r²SCAN run on Y2CoInC in P4/mmm finished: mean atoms-in-molecules (AIM) charge on Y = 1.63 e, mean atoms-in-molecules (AIM) charge on Co = -0.06 e, mean atoms-in-molecules (AIM) charge on In = -1.49 e, mean atoms-in-molecules (AIM) charge on C = -1.73 e
r²SCAN run on PbMgNpO6 in P-31c finished: mean atoms-in-molecules (AIM) charge on Pb = 2.21 e, mean atoms-in-molecules (AIM) charge on Mg = 1.76 e, mean atoms-in-molecules (AIM) charge on Np = 2.81 e, mean atoms-in-molecules (AIM) charge on O = -1.13 e
r²SCAN run on BaCa2Ti2O7 in I4/mmm finished: mean atoms-in-molecules (AIM) charge on Ba = 1.56 e, mean atoms-in-molecules (AIM) charge on Ca = 1.60 e, mean atoms-in-molecules (AIM) charge on Ti = 2.32 e, mean atoms-in-molecules (AIM) charge on O = -1.34 e
r²SCAN run on Y2FeRu3 in R-3m finished: mean atoms-in-molecules (AIM) charge on Y = 1.58 e, mean atoms-in-molecules (AIM) charge on Fe = -0.07 e, mean atoms-in-molecules (AIM) charge on Ru = -1.03 e
r²SCAN+rVV10 run on C8H7Cl2N3S in P-1 finished: mean atoms-in-molecules (AIM) charge on C = 0.22 e, mean atoms-in-molecules (AIM) charge on H = 0.26 e, mean atoms-in-molecules (AIM) charge on N = -0.98 e, mean atoms-in-molecules (AIM) charge on S = -0.10 e, mean atoms-in-molecules (AIM) charge on Cl = -0.25 e
r²SCAN run on K2NaRhH6 in P-3m1 finished: mean atoms-in-molecules (AIM) charge on K = 0.82 e, mean atoms-in-molecules (AIM) charge on Na = 0.83 e, mean atoms-in-molecules (AIM) charge on Rh = 0.12 e, mean atoms-in-molecules (AIM) charge on H = -0.43 e
r²SCAN run on ZrNbAu in P4/nmm finished: mean atoms-in-molecules (AIM) charge on Zr = 1.32 e, mean atoms-in-molecules (AIM) charge on Nb = -0.30 e, mean atoms-in-molecules (AIM) charge on Au = -1.02 e
r²SCAN run on HfGe in P63/mmc finished: mean atoms-in-molecules (AIM) charge on Hf = 1.56 e, mean atoms-in-molecules (AIM) charge on Ge = -1.56 e
r²SCAN run on Ni3As in Cmcm finished: mean atoms-in-molecules (AIM) charge on Ni = 0.08 e, mean atoms-in-molecules (AIM) charge on As = -0.25 e
r²SCAN+U run on PbNpF6 in Fm-3m finished: mean atoms-in-molecules (AIM) charge on Pb = 1.69 e, mean atoms-in-molecules (AIM) charge on Np = 2.82 e, mean atoms-in-molecules (AIM) charge on F = -0.75 e
r²SCAN+rVV10 run on C11H13N5O5 in P1 finished: mean atoms-in-molecules (AIM) charge on C = 0.84 e, mean atoms-in-molecules (AIM) charge on H = 0.25 e, mean atoms-in-molecules (AIM) charge on O = -1.19 e, mean atoms-in-molecules (AIM) charge on N = -1.32 e
r²SCAN+rVV10 run on TlAgMgCl6 in P-31c finished: mean atoms-in-molecules (AIM) charge on Tl = 1.39 e, mean atoms-in-molecules (AIM) charge on Ag = 0.68 e, mean atoms-in-molecules (AIM) charge on Mg = 1.74 e, mean atoms-in-molecules (AIM) charge on Cl = -0.63 e
r²SCAN run on Sc4NSe3 in Cmmm finished: mean atoms-in-molecules (AIM) charge on Sc = 1.62 e, mean atoms-in-molecules (AIM) charge on N = -2.09 e, mean atoms-in-molecules (AIM) charge on Se = -1.46 e
r²SCAN run on SrPd4Pt in Cmmm finished: mean atoms-in-molecules (AIM) charge on Sr = 1.45 e, mean atoms-in-molecules (AIM) charge on Pd = -0.23 e, mean atoms-in-molecules (AIM) charge on Pt = -0.52 e
r²SCAN+rVV10 run on C8H14O5 in P21 finished: mean atoms-in-molecules (AIM) charge on C = 0.55 e, mean atoms-in-molecules (AIM) charge on H = 0.09 e, mean atoms-in-molecules (AIM) charge on O = -1.13 e
r²SCAN+rVV10 run on Na2LaYTe4 in P2/m finished: mean atoms-in-molecules (AIM) charge on Na = 0.86 e, mean atoms-in-molecules (AIM) charge on La = 1.74 e, mean atoms-in-molecules (AIM) charge on Y = 1.89 e, mean atoms-in-molecules (AIM) charge on Te = -1.34 e
r²SCAN+rVV10 run on C14H14O4 in P-1 finished: mean atoms-in-molecules (AIM) charge on C = 0.24 e, mean atoms-in-molecules (AIM) charge on H = 0.10 e, mean atoms-in-molecules (AIM) charge on O = -1.21 e
r²SCAN+rVV10 run on TiC2N6H12F6 in C2/m finished: mean atoms-in-molecules (AIM) charge on Ti = 2.54 e, mean atoms-in-molecules (AIM) charge on C = 1.86 e, mean atoms-in-molecules (AIM) charge on N = -1.33 e, mean atoms-in-molecules (AIM) charge on H = 0.50 e, mean atoms-in-molecules (AIM) charge on F = -0.72 e
r²SCAN run on YbFe2P2 in I4/mmm finished: mean atoms-in-molecules (AIM) charge on Yb = 1.47 e, mean atoms-in-molecules (AIM) charge on Fe = 0.13 e, mean atoms-in-molecules (AIM) charge on P = -0.86 e
r²SCAN run on YCoZn in Pnma finished: mean atoms-in-molecules (AIM) charge on Y = 1.53 e, mean atoms-in-molecules (AIM) charge on Co = -1.03 e, mean atoms-in-molecules (AIM) charge on Zn = -0.50 e
r²SCAN+rVV10 run on ZrI4 in C2/c finished: mean atoms-in-molecules (AIM) charge on Zr = 2.00 e, mean atoms-in-molecules (AIM) charge on I = -0.50 e
r²SCAN run on Ca2Zn3Ga2 in C2/m finished: mean atoms-in-molecules (AIM) charge on Ca = 1.33 e, mean atoms-in-molecules (AIM) charge on Zn = -0.39 e, mean atoms-in-molecules (AIM) charge on Ga = -0.74 e
r²SCAN+rVV10 run on Cs2Nb3O5Cl7 in C2/c finished: mean atoms-in-molecules (AIM) charge on Cs = 0.88 e, mean atoms-in-molecules (AIM) charge on Nb = 2.74 e, mean atoms-in-molecules (AIM) charge on O = -1.10 e, mean atoms-in-molecules (AIM) charge on Cl = -0.65 e
r²SCAN run on Ti3RhIr2Ga3 in P-62m finished: mean atoms-in-molecules (AIM) charge on Ti = 1.49 e, mean atoms-in-molecules (AIM) charge on Rh = -1.18 e, mean atoms-in-molecules (AIM) charge on Ir = -1.78 e, mean atoms-in-molecules (AIM) charge on Ga = 0.10 e
r²SCAN run on Sc6Ni2Sn in Immm finished: mean atoms-in-molecules (AIM) charge on Sc = 1.15 e, mean atoms-in-molecules (AIM) charge on Ni = -2.28 e, mean atoms-in-molecules (AIM) charge on Sn = -2.32 e
r²SCAN run on YSc2Fe9 in R-3m finished: mean atoms-in-molecules (AIM) charge on Y = 1.63 e, mean atoms-in-molecules (AIM) charge on Sc = 1.44 e, mean atoms-in-molecules (AIM) charge on Fe = -0.50 e
r²SCAN run on MgIrZnSi in P63mc finished: mean atoms-in-molecules (AIM) charge on Mg = 1.62 e, mean atoms-in-molecules (AIM) charge on Ir = -2.63 e, mean atoms-in-molecules (AIM) charge on Zn = 0.13 e, mean atoms-in-molecules (AIM) charge on Si = 0.88 e
r²SCAN run on YPd7Zn5 in Imm2 finished: mean atoms-in-molecules (AIM) charge on Y = 1.84 e, mean atoms-in-molecules (AIM) charge on Pd = -0.48 e, mean atoms-in-molecules (AIM) charge on Zn = 0.30 e
r²SCAN run on BaNiAl9 in P63/mmc finished: mean atoms-in-molecules (AIM) charge on Ba = 1.09 e, mean atoms-in-molecules (AIM) charge on Ni = -4.15 e, mean atoms-in-molecules (AIM) charge on Al = 0.34 e
r²SCAN run on SrCa4Ag in P21/m finished: mean atoms-in-molecules (AIM) charge on Sr = 0.87 e, mean atoms-in-molecules (AIM) charge on Ca = 0.65 e, mean atoms-in-molecules (AIM) charge on Ag = -3.46 e
r²SCAN run on SrYIn4O8 in R3m finished: mean atoms-in-molecules (AIM) charge on Sr = 1.59 e, mean atoms-in-molecules (AIM) charge on Y = 2.23 e, mean atoms-in-molecules (AIM) charge on In = 1.77 e, mean atoms-in-molecules (AIM) charge on O = -1.36 e
r²SCAN run on HfTi2Pd in P4mm finished: mean atoms-in-molecules (AIM) charge on Hf = 0.43 e, mean atoms-in-molecules (AIM) charge on Ti = 0.54 e, mean atoms-in-molecules (AIM) charge on Pd = -1.51 e